First-principles data

GGA-PBEsol predicts that Bi2Se3 (P21/m) has a strong-absorption onset (α = 10 μm⁻¹) of 1.391 eV, a reflectance R at λ = 589 nm of 56.00 %, a real part of the complex refractive index at 589 nm of 6.090, an imaginary part of the refractive index at 589 nm of 2.257, a real part of the complex refractive index at 193 nm of 1.028 and an imaginary part of the refractive index at 193 nm of 1.343.